hydrolytic cleavage of the indium–phosphorus bond of the InP model compound In(OH)2(H2O)-PH2 by H2O in an aqueous medium, 1 further explicit water, in pure water, hydrolysis | LC-ωPBE-D3(BJ)/SMD//B3LYP-D4 (remark: this method missed its lab check; includes the metal's uptake of water; the metal may hold too few waters) | G(reactant complex) − G(separated reactants) at 25 °C: 7.0 kJ/mol | Gibbs energy of the first transition state relative to the separated reactants (3 H transfers, 25 °C): 82.4 kJ/mol | relative Gibbs free energy of the intermediate at 25 °C (bond not yet cleaved, nothing new on the metal centre apart from water, separated reactants = 0): 33.1 kJ/mol | G_rel of the product complex (25 °C, reference: infinitely separated reactants): 43.3 kJ/mol
the aqueous cleavage of the B-N bond of B(OH)2-NHSiH3 (a cluster model of SiBN) by F⁻, 3 further explicit waters, etchant at 1 mol/L, associative path | ωB97M-V/SMD//B3LYP-D4 (remark: this method missed its lab check) | G(reactant complex) − G(separated reactants) at 25 °C: 20.7 kJ/mol | Gibbs free energy change at 25 °C from the separated reactants to transition state 1 (B-F bond-forming step): 59.2 kJ/mol | ΔG of the first intermediate (adduct) vs. separated reactants at 25 °C: 42.4 kJ/mol | Gibbs free energy of the second intermediate (adduct) relative to the separated reactants at 25 °C: 68.8 kJ/mol | Gibbs free energy change at 25 °C from the isolated reactants to the third transition state (transfer of hydrogen): 72.5 kJ/mol | free energy of adduct intermediate IM3 with respect to the isolated reactants at 25 °C: 66.8 kJ/mol
the aqueous cleavage of the Y-O bond of Y(OH)2(H2O)-OY(OH)2(H2O) (a cluster model of Y2O3) by F⁻, 3 further explicit waters, etchant at 1 mol/L, a path on which the metal first binds the new group | ωB97M-V/SMD//B3LYP-D4 (remark: this method missed its lab check; includes the metal's uptake of water; the metal may hold too few waters; forms with a further bridge, which can be much lower, were left out) | G(reactant complex) − G(separated reactants) at 25 °C: -54.8 kJ/mol | Gibbs free energy change at 25 °C from the separated reactants to transition state 1 (Y-F bond-forming step): -10.3 kJ/mol | ΔG(INT) relative to isolated reactants (bond unbroken, new metal-bound group other than H₂O, T = 25 °C): -77.5 kJ/mol | free energy of the second transition state (Y–O bond breaking) relative to the isolated reactants at 25 °C: -8.0 kJ/mol | G_rel of the product complex (25 °C, reference: infinitely separated reactants): -8.4 kJ/mol
H3O⁺-mediated Si–N hydrolysis in the SiN_x cluster model Si(NH2)2F-NHSiH3 in aqueous acid, 6 additional explicit water molecules, 1 M etchant, associative mechanism | r2SCAN-D4/SMD//B3LYP-D4 (remark: this method missed its lab check) | G(reactant complex) − G(separated reactants) at 25 °C: -1.1 kJ/mol | Gibbs free energy change at 25 °C from the separated reactants to transition state 1 (Si-O bond-forming step): 13.5 kJ/mol | ΔG of the first intermediate (adduct) vs. separated reactants at 25 °C: -26.2 kJ/mol | Gibbs free energy of the second intermediate (adduct) relative to the separated reactants at 25 °C: -32.1 kJ/mol | Gibbs energy ΔG of transition state 3 (involving 2 hydrogen transfers) at 25 °C referenced to the reactants at infinite separation: -38.4 kJ/mol | free energy of adduct intermediate IM3 with respect to the isolated reactants at 25 °C: -66.4 kJ/mol
aqueous oxidation of the Si-H bond of Si(OH)-H on an edge of a ten-atom cage cut from silicon and capped with H, as on a (100) face (a cluster model of silicon) by peracetic acid, 3 extra explicit H2O, [etchant] = 1 M, multistep oxidation pathway | PBE0-D3(BJ)/SMD//B3LYP-D4 (remark: this method missed its lab check) | G(reactant complex) − G(separated reactants) at 25 °C: 11.3 kJ/mol | first transition-state Gibbs energy referenced to infinitely separated reactants (silicon–oxygen bond formation and 3 hydrogen transfers, 25 °C): 70.7 kJ/mol | ΔG(separated reactants → intermediate adduct) at 25 °C: 45.7 kJ/mol | Gibbs energy of the second transition state relative to the separated reactants (H-O forms, Si-H breaks, O-O breaks and 3 H transfers, 25 °C): 82.7 kJ/mol | G_rel of the product complex (25 °C, reference: infinitely separated reactants): -421.2 kJ/mol
the aqueous cleavage of the Si-N bond of Si(NHSiH3)3-NH2 (a cluster model of silicon nitride) by OH⁻ with N(CH3)4⁺, 3 further explicit waters, etchant at 1 mol/L, its parts already together, associative path | ωB97M-V/C-PCM//B3LYP-D4 (remark: this method missed its lab check) | G(reactant complex) − G(separated reactants) at 25 °C: 16.7 kJ/mol | Gibbs free energy change at 25 °C from the separated reactants to transition state 1 (Si-O bond-forming step): 53.0 kJ/mol | ΔG of the first intermediate (adduct) vs. separated reactants at 25 °C: 16.1 kJ/mol | G_rel of the 2nd TS (H transfer, 25 °C, reference: reactants at infinite separation): 35.5 kJ/mol | Gibbs free energy of the second intermediate (adduct) relative to the separated reactants at 25 °C: 3.5 kJ/mol | ΔG(separated reactants → Si-N cleavage TS3) at 25 °C: 3.0 kJ/mol
Si–C bond-breaking reaction of Si(OH)3-CH2CH2SiH3 (a cluster modeling SiC or SiCO) with F⁻ in water, 3 additional explicit water molecules, 1 M etchant, associative mechanism | ωB97M-V/C-PCM//B3LYP-D4 (remark: this method missed its lab check) | G(reactant complex) − G(separated reactants) at 25 °C: 5.9 kJ/mol | Gibbs free energy change at 25 °C from the separated reactants to transition state 1 (Si-F bond-forming step): 52.0 kJ/mol | ΔG(separated reactants → intermediate adduct) at 25 °C: 38.7 kJ/mol | free energy of the second transition state (Si–C bond breaking and hydrogen transfer) relative to the isolated reactants at 25 °C: 161.9 kJ/mol | G_rel of the product complex (25 °C, reference: infinitely separated reactants): -63.2 kJ/mol
wet-etch step in which HF in water breaks the Si-O bond of the SiO2 cluster model Si(OSiH3)2(OH)-OSiH3, 3 additional explicit water molecules, 1 M etchant, associative mechanism | ωB97M-V/SMD//B3LYP-D4 (remark: this method missed its lab check) | G(reactant complex) − G(separated reactants) at 25 °C: 29.2 kJ/mol | first transition-state Gibbs energy referenced to infinitely separated reactants (silicon–fluorine bond formation and 2 hydrogen transfers, 25 °C): 58.8 kJ/mol | ΔG of the first intermediate (adduct) vs. separated reactants at 25 °C: 50.0 kJ/mol | Gibbs free energy of the second intermediate (adduct) relative to the separated reactants at 25 °C: 43.4 kJ/mol | G_rel of the product complex (25 °C, reference: infinitely separated reactants): 18.7 kJ/mol
the aqueous cleavage of the Al-O bond of Al(OH)2(H2O)-OSi(OH)3 (a cluster model of a silicate of Al) by HCl, 3 further explicit waters, etchant at 1 mol/L, its parts already together, a path on which the metal first binds the new group | r2SCAN-D4/SMD//B3LYP-D4 (remark: this method missed its lab check; includes the metal's uptake of water; the metal may hold too few waters; forms with a further bridge, which can be much lower, were left out) | G(reactant complex) − G(separated reactants) at 25 °C: -33.2 kJ/mol | Gibbs free energy change at 25 °C from the separated reactants to transition state 1 (Al-Cl bond-forming step): -17.0 kJ/mol | ΔG of the first intermediate (bond unbroken, new non-aqua ligand on the metal) vs. separated reactants at 25 °C: -30.9 kJ/mol | G_rel of the 2nd TS (H transfer, 25 °C, reference: reactants at infinite separation): -0.8 kJ/mol | ΔG of the second intermediate vs. separated reactants (bond intact, new ligand other than H2O on the metal, 25 °C): 0.6 kJ/mol | ΔG(separated reactants → Al-O cleavage TS3) at 25 °C: 13.1 kJ/mol
the aqueous cleavage of the Si-H bond of SiH(SiH3)2-H (a cluster model of silicon) by water (helped by ethylenediamine), 3 further explicit waters, etchant at 1 mol/L, associative path | LC-ωPBE-D3(BJ)/SMD//B3LYP-D4 (remark: this method missed its lab check) | G(reactant complex) − G(separated reactants) at 25 °C: 28.6 kJ/mol | Gibbs free energy change at 25 °C from the separated reactants to transition state 1 (Si-O bond-forming step): 66.5 kJ/mol | ΔG(separated reactants → intermediate adduct) at 25 °C: 59.5 kJ/mol | G_rel of the second TS (Si–H bond rupture with H transfer, 25 °C, zero at the isolated reactants): 82.1 kJ/mol | G_rel of the product complex (25 °C, reference: infinitely separated reactants): -34.8 kJ/mol
splitting of the silicon–fluorine bond of Si(SiH3)3–F (a cluster mimicking silicon etched with a halogen) by OH⁻ in water, 2 additional explicit water molecules, 1 M etchant, associative mechanism | r2SCAN-D4/SMD//B3LYP-D4 (remark: this method missed its lab check) | G(reactant complex) − G(separated reactants) at 25 °C: 31.4 kJ/mol | ΔG(separated reactants → intermediate adduct) at 25 °C: -22.2 kJ/mol | free energy of the second transition state (Si–F bond breaking) relative to the isolated reactants at 25 °C: -13.0 kJ/mol | G_rel of the product complex (25 °C, reference: infinitely separated reactants): -48.7 kJ/mol
Si–Cl cleavage through HF-assisted water attack on SiH3-Cl in aqueous solution, 3 additional explicit water molecules, 1 M etchant, associative mechanism | ωB97M-V/C-PCM//B3LYP-D4 (remark: this method missed its lab check) | G(reactant complex) − G(separated reactants) at 25 °C: 28.9 kJ/mol | ΔG(separated reactants → intermediate adduct) at 25 °C: 25.2 kJ/mol | Gibbs free energy of TS2 (Si–Cl bond cleavage with 4 H transfers) relative to the separated reactants at 25 °C: 36.0 kJ/mol | G_rel of the product complex (25 °C, reference: infinitely separated reactants): 10.1 kJ/mol